First-principles data

IrPt<sub>3</sub>Sn<sub>4</sub> (P2/m) by r²SCAN -> atomic volume 20.1 Å³/atom